Simulation summary

Fe4Pt2Pd2Ni (C2/m, #12) | DFT-HSE06 (remark: doubtful: it includes the strain energy of another functional's geometry) | formation energy: -0.4 eV/atom
URuB4 (Cmmm, #65), point defect V_U (q = 0), 24-atom simulation cell | BEEF-vdW | density of states within about 0.4 eV of the Fermi level: 0.665 states/eV per atom | spin polarisation near the Fermi level: 40.50 % | net spin moment of the cell: 3.643 μB | largest spin moment on one atom: 1.374 μB
Ti4GaAlN2 (P-6m2, #187), point defect Al_Ti (q = 0) (site 2 of 2), 32-atom simulation cell | DFT (LDA) | density of states within about 0.4 eV of the Fermi level: 0.427 states/eV per atom
K2NaCuF6 elpasolite, point defect Hg_Cu, substitution level 1/4 | DFT-PBEsol | net spin moment of the cell: 7 μB | largest spin moment on one atom: 1.118 μB
(010)-oriented K2HOCl surface (P21/m, #11), film thickness 8.3 Å | DFT-PBEsol | ionization potential: 4.8 eV
BaPd2Ag4 (I4/mmm), neutral Ba vacancy, 28-atom cell | TM | density of states within about 0.4 eV of the Fermi level: 0.390 states/eV per atom
Mg2Pt3Si (R-3m, #166), point defect Cu_Mg, substitution level 1/8 | DFT-r2SCAN | density of states within about 0.4 eV of the Fermi level: 0.239 states/eV per atom
(100)-oriented Cu2MnSiS4 surface (I-42m, #121), film thickness 10.6 Å | DFT-PBEsol | largest spin moment on one atom: 3.959 μB
(001)-oriented Pd2InSb surface (P21/c, #14), film thickness 15.4 Å | DFT-PBEsol | density of states within about 0.2 eV of the Fermi level: 0.382 states/eV per atom
HgZn4SeTe4 (Cm), (010) surface, 6.4 Å film | HISS | electron affinity: 3.3 eV
PtSSe, Br substituting for Se in a sheet, 1 in 12 | MACE-MPA-0 (machine-learned potential) | substitution energy: 0.2 eV
Mn3Co5Ni2 (P4/mmm, #123), point defect Ir_Co (site 3 of 3), Ir doping level: 20% | HSE03 (remark: not the ground state) | density of states within about 0.4 eV of the Fermi level: 0.414 states/eV per atom | spin polarisation near the Fermi level: -22.08 %
ScCo (Pm-3m, #221), point defect Hf_Sc, substitution level 1/16 | r²SCAN+rVV10 | substitution energy: -0.5 eV
(001)-oriented Ti5Ni6Al surface (Immm, #71), film thickness 12.0 Å | MACE-MPA-0 (machine-learned potential) | surface energy: 1.9 J/m2
(11-20)-oriented InAl3Sb4 surface (R3m, #160), film thickness 6.6 Å | DFT-r2SCAN | electron affinity: 4.7 eV
VMn2Al5 (I4/mmm), (100) surface, 5.7 Å film | DFT-r2SCAN (remark: doubtful) | magnetic moment: 0.8 μB/atom
Y2SnC (P63/mmc), (10-10) surface, 6.2 Å film | DFT-PBEsol | surface energy: 1.3 J/m2
Co5Pt4Ni4 (I4/m, #87) | DFT-r2SCAN | formation energy: -0.1 eV/atom
La5YSb6 (C2/m, #12), point defect Sb_i (q = 0), supercell size: 36 atoms, reference: pure elements | DFT-HSE06 (remark: doubtful: it includes the strain energy of another functional's geometry) | formation energy: 2.5 eV
PtCu3 (Pm-3m), Cr substituting for Cu, 1 in 24 | DFT-r2SCAN | density of states within about 0.4 eV of the Fermi level: 0.428 states/eV per atom | spin polarisation near the Fermi level: 14.35 % | net spin moment of the cell: 3.593 μB | largest spin moment on one atom: 3.283 μB
GaAl5P6 (P-4m2, #115), point defect V_P (q = 0) (site 2 of 3), 48-atom simulation cell | DFT-r2SCAN | mean outward shift of the defect site's first shell of neighbours: -0.166 Å | largest shift of a host atom: 0.183 Å
BaZn2GeSi (I4mm, #107), point defect Sr_Ba, substitution level 1/5 | SG4 | substitution energy: 0.2 eV
Cd2HgS3 (Cmc21), (010) surface, 10.8 Å film | DFT-r2SCAN | electron affinity: 4.6 eV
(110)-oriented In3As2Sb surface (Cmc21, #36), film thickness 8.6 Å | DFT-HSE06 | calculated band gap: 1.6 eV